ωB97M-V/SMD//B3LYP-D4 with no outer waters run on aqueous [Sr(HPO₄)(H₂O)₇] complex, square antiprismatic, singlet, ligand bound by 1 phosphoryl O, protonated at phosphoryl O; ligand, in any protonation state: phosphate finished: Wiberg bond order from Sr to the ligand's phosphoryl O = 0.05, lowest Sr–OH2 Wiberg bond index = 0.04, maximum Sr–OH₂ Wiberg bond index = 0.05